Calculated properties

At the DFT-HSE06 level, zinc on the aluminum site (Zn(Al)) in ordered In0.5Al0.5P [P-4m2] shows a dNN(Zn–P) at q = 0 of 2.38 Å, a Zn displacement from the ideal lattice site, charge state 0 of 0.02 Å, a dNN(Zn–P) at q = -1 of 2.40 Å and a Zn displacement from the ideal lattice site, charge state -1 of 0.01 Å.